First-principles data

crystal	symmetry	system	functional	remark	result
Cs2La2ThTi2O10	I4/mmm	-	r²SCAN	-	cell volume per atom 16.2 Å³/atom
A15 Nb₃Ge(111) slab	-	-	r²SCAN+rVV10	-	γ_surf 2.32 J m-2
NaNd₃Al₂O₈	Amm2	interstitial hydrogen atom	the study of a defect in HSE06 (with r²SCAN's lattice and size correction)	4f levels left out	E_C − E_D of interstitial hydrogen (HSE06) 1.12 eV; HSE06 defect acceptor level above the VBM 3.51 eV; deepest defect energy level above the VBM or below the CBM, whichever is closer (DFT-HSE06) 1.12 eV; E_f(H_i⁺, E_F = E_VBM) from HSE06 referenced to H₂(g) -1.85 eV
ThNiAuGaAl	P4/nmm	-	r²SCAN	-	formation energy -0.67 eV/atom